First-principles data

HfF4(-111), reaction Hf* + F* + HCl(g) → HfCl* + HF(g) at a top Hf atom (originally bonded to 6 F), surface unit cell of 1.78 nm²
functional: rev-vdW-DF2//r2SCAN+rVV10
remark: not checked against measurements
reaction energy of the ligand's uptake: 0.24 eV

amorphous SiO2 with 1.4 free OH per nm², reaction Si(OCH3)2* + CH3OH(g) → Si(OCH3)3* + H* (on O) at a top Si atom (originally bonded to 4 O), 1.45 nm² cell
functional: r2SCAN+rVV10
remark: not checked against measurements; a state may be metastable; another Si also takes a fifth neighbour, which the equation doesn't show; one patch of a glass that a learned potential made; the site is in a strained three-membered ring; the surface is metastable, as it has a lower form
reaction energy of the ligand's uptake: -0.96 eV

GaF3(01-12) at its fivefold site, reaction GaBr* + F* + HBr(g) → GaBr2* + HF(g) at a top Ga atom (originally bonded to 5 F), 2.01 nm² cell
functional: r2SCAN+rVV10
remark: not checked against measurements; a state may be metastable
reaction energy of the ligand's uptake: 0.16 eV

α-AlF3(01-12), six-coordinated site, reaction AlI2* + F* + HI(g) → AlI3* + HF(g) at a top Al atom (originally bonded to 6 F), surface unit cell of 1.92 nm²
functional: ωB97M-V//r2SCAN+rVV10
remark: not checked against measurements; a state may be metastable
reaction energy of the ligand's uptake: 2.18 eV

YF3(010) with an extra YF3 formula unit, reaction YCl2* + F* + HCl(g) → YCl3* + HF(g) at the added Y atom (originally bonded to 6 F), surface unit cell of 1.66 nm²
functional: RPBE//r2SCAN+rVV10
remark: not checked against measurements; a state may be metastable
reaction energy of the ligand's uptake: 0.50 eV

fivefold site on the (100) surface of ScF3, reaction Sc* + F* + Hacnac(g) → Sc(acnac)* + HF(g) (acnac = 4-iminopent-2-en-2-olate) at a top Sc atom (originally bonded to 5 F), surface unit cell of 1.62 nm²
functional: HSE06-D3(BJ)//r2SCAN+rVV10
remark: not checked against measurements; includes a rearrangement of the surface
reaction energy of the ligand's uptake: -0.44 eV

β-phase ZrF4(100) with a single added ZrF4 unit, reaction Zr* + N2H4(g) → Zr(N2H4)* at the added Zr atom (originally bonded to 6 F), surface unit cell of 1.54 nm²
functional: HSE06-D3(BJ)//r2SCAN+rVV10
remark: not checked against measurements
reaction energy of the ligand's uptake: -2.15 eV

SnF4(001), reaction Sn(CH3CN)* + CH3CN(g) → Sn(CH3CN)2* at a top Sn atom (originally bonded to 6 F), surface unit cell of 1.65 nm²
functional: rev-vdW-DF2//r2SCAN+rVV10
remark: not checked against measurements; a state may be metastable
reaction energy of the ligand's uptake: -0.50 eV

α-PdCl2(110), reaction PdI* + Cl* + HI(g) → PdI2* + HCl(g) at a top Pd atom (originally bonded to 4 Cl), 1.55 nm² cell
functional: RPBE//r2SCAN+rVV10
remark: not checked against measurements
reaction energy of the ligand's uptake: -0.67 eV

BaF2(111), reaction Ba* + F* + H2(g) → BaH* + HF(g) at a top Ba atom (originally bonded to 7 F), surface unit cell of 1.48 nm²
functional: ωB97M-V//r2SCAN+rVV10
remark: not checked against measurements
reaction energy of the ligand's uptake: 2.38 eV

CuCl2(001), reaction Cu(SCH3)* + Cl* + CH3SH(g) → Cu(SCH3)2* + HCl(g) at a top Cu atom (originally bonded to 4 Cl), 1.67 nm² cell
functional: RPBE//r2SCAN+rVV10
remark: not checked against measurements; a lower magnetic state may exist; its electronic state is in doubt
reaction energy of the ligand's uptake: 0.00 eV

m-ZrO2(-111) fluorinated to 18.0 F per nm², reaction Zr(CH3CN)* + CH3CN(g) → Zr(CH3CN)2* at a top Zr atom (originally bonded to 6 F; already out on the surface, 6.4 Å from its lattice site), restructured surface, 1.33 nm² supercell
functional: HSE06-D3(BJ)//r2SCAN+rVV10
remark: not checked against measurements; a state may be metastable; includes a rearrangement of the surface; the surface has many rebuilt forms, and lower ones may exist; the surface is metastable, as it has a lower form
reaction energy of the ligand's uptake: -1.34 eV

(0001) face of beta-Si3N4 bearing 6.0 fluorine atoms and 6.0 NH per square nanometer, reaction Si* + F* + iPrOH(g) → Si(OiPr)* + HF(g) at a top Si atom (originally bonded to 3 N and 1 F), surface unit cell of 1.50 nm²
functional: RPBE//r2SCAN+rVV10
remark: not checked against measurements
reaction energy of the ligand's uptake: 0.68 eV

GaN(0001), with three Cl for every four top Ga atoms, reaction Ga* + Cl* + CF3COOH(g) → Ga(CF3COO)* + HCl(g) at a top Ga atom (originally bonded to 3 N and 2 Cl), 1.05 nm² cell
functional: RPBE//r2SCAN+rVV10
remark: not checked against measurements; the polar slab has an unscreened field
reaction energy of the ligand's uptake: 0.12 eV

CoCl2(10-14) with one added CoCl2 unit, reaction Co(NH3)* + NH3(g) → Co(NH3)2* at the added Co atom (originally bonded to 4 Cl), 1.49 nm² cell
functional: ωB97M-V//r2SCAN+rVV10
remark: not checked against measurements
reaction energy of the ligand's uptake: -1.05 eV

HfF4(100), reaction Hf(OiPr)3* + F* + iPrOH(g) → Hf(OiPr)4* + HF(g) at a top Hf atom (originally bonded to 6 F), surface unit cell of 1.52 nm²
functional: rev-vdW-DF2//r2SCAN+rVV10
remark: not checked against measurements; a state may be metastable
reaction energy of the ligand's uptake: 0.10 eV

uncovered (110) surface of GeO2 in the rutile structure, reaction Ge(hfac)3* + Hhfac(g) → Ge(hfac)4* + H* (on O) at a top Ge atom (originally bonded to 5 O), surface unit cell of 1.43 nm²
functional: r2SCAN+rVV10
remark: not checked against measurements; a state may be metastable; crowded by its periodic images; sensitive to the slab's thickness
reaction energy of the ligand's uptake: -0.27 eV

MgF2(110), reaction Mg* + THF(g) → Mg(THF)* at a top Mg atom (originally bonded to 5 F), surface unit cell of 1.58 nm²
functional: r2SCAN+rVV10
remark: not checked against measurements
reaction energy of the ligand's uptake: -1.43 eV

m-HfO2(-111) chlorinated to 9.2 Cl per nm², reaction Hf(tfac)3* + Cl* + Htfac(g) → Hf(tfac)4* + HCl(g) (tfac = trifluoroacetylacetonate) at a top Hf atom (originally bonded to 4 O and 3 Cl), surface unit cell of 1.31 nm²
functional: rev-vdW-DF2//r2SCAN+rVV10
remark: not checked against measurements; crowded by its periodic images; includes the strain of a crowded layer; may include a rearrangement of the surface
reaction energy of the ligand's uptake: 0.00 eV

InF3(01-12), reaction In(acnac)2* + F* + Hacnac(g) → In(acnac)3* + HF(g) (acnac = 4-iminopent-2-en-2-olate) at a top In atom (originally bonded to 6 F), surface unit cell of 1.17 nm²
functional: HSE06-D3(BJ)//r2SCAN+rVV10
remark: not checked against measurements; a state may be metastable; crowded by its periodic images
reaction energy of the ligand's uptake: 0.56 eV

fluorinated bixbyite In2O3(111), F areal density 3.4 × 10¹⁴ cm⁻², reaction In(CH3COO)* + F* + CH3COOH(g) → In(CH3COO)2* + HF(g) at a top In atom (originally bonded to 3 O and 3 F), surface unit cell of 1.78 nm²
functional: ωB97M-V//r2SCAN+rVV10
remark: not checked against measurements; a state may be metastable
reaction energy of the ligand's uptake: -0.19 eV

ZnF2(110) with an extra ZnF2 formula unit, reaction Zn(OCH3)* + F* + Si(CH3)3(OCH3)(g) → Zn(OCH3)2* + SiF(CH3)3(g) at the added Zn atom (originally bonded to 5 F), surface unit cell of 1.65 nm²
functional: ωB97M-V//r2SCAN+rVV10
remark: not checked against measurements
reaction energy of the ligand's uptake: -0.35 eV

adsorbate-free Y2O3(111) (bixbyite), reaction Y* + CF3COOH(g) → Y(CF3COO)* + H* (on O) at a top Y atom (originally bonded to 5 O), surface unit cell of 1.94 nm²
functional: ωB97M-V//r2SCAN+rVV10
remark: not checked against measurements; a state may be metastable
reaction energy of the ligand's uptake: -3.21 eV